Computed values

formula; symmetry; system; functional; result
rhombohedral SiNH6F; R3m, #160; P = 2 GPa; r²SCAN+D3(BJ); calculated smallest direct gap 5.499 eV
chalcopyrite copper indium telluride; -; uniaxially strained by -2.25% along [001]; PBEsol; "energy relative to the unstrained cell 1.690 meV/atom; uniaxial stress, positive in tension -0.775 GPa"